First-principles data

transition-state theory on optB88-vdW//r2SCAN+rVV10 run on dehydrated a-SiO₂ (1.4 free OH nm⁻², strained and exposed Si), reaction AsH3 → AsH2* + H* (opening one of the surface's Si-O bonds), A = 1.45 nm², P = 10 Pa (remark: r2SCAN+rVV10 missed its lab check on sticking probabilities; one patch of a glass that a learned potential made; the product can fall back, so it assumes a further step that takes 1 s; the slab has a lower form; with estimated vibrations) finished: log10 of the net rate per site in s⁻¹, ignoring competing reactions (150 °C) = -8.3, log10 of the net rate per site in s⁻¹, ignoring competing reactions (250 °C) = -6.6, log10 of the net rate per site in s⁻¹, ignoring competing reactions (350 °C) = -6.4, log10 of the net rate per site in s⁻¹, ignoring competing reactions (450 °C) = -6.9